a free-standing (110) film of 6 cation layers cut from tetragonal (P42/nmc) Hf0.5Zr0.5O2, indexed on a 3.6 × 3.6 × 5.2 Å cell, Hf and Zr in alternate planes, with 3 H2O taken up on each face per 26 Å² cell
functional: HSE06 on r²SCAN+rVV10 geometries
remark: this method missed its lab check; some molecules are loosely bound and turn easily; sensitive to the arrangement of H; the k-mesh can miss a band edge
ionisation energy I from bulk Ev at the face with higher E_vac: 7.08 eV
bulk-referenced IP of the surface with the lower vacuum energy: 6.76 eV

freestanding (100)-oriented ZrO2 thin film 7 cation layers thick, cut from the ferroelectric orthorhombic Pca2_1 phase, bulk P ∥ c, clean slab
functional: one-shot HSE06 on r²SCAN+rVV10 orbitals and geometries
remark: this method missed its lab check; the k-mesh can miss a band edge
ionization energy from the bulk VBM averaged over both surfaces: 8.54 eV

freestanding (101)-oriented HfO2 thin film 4 cation layers thick, cut from the ferroelectric orthorhombic Pca2_1 phase, spontaneous polarization along c, positive termination takes up 1 OH⁻ and negative termination 1 H⁺, both per 36 Å²
functional: r²SCAN+rVV10
remark: the same calculation in HSE06 missed its lab check; sensitive to the arrangement of H; the k-mesh can miss a band edge
ionisation energy I from bulk Ev at the surface with positive bound charge: 6.45 eV
IP (bulk VBM, P⁻ surface): 6.58 eV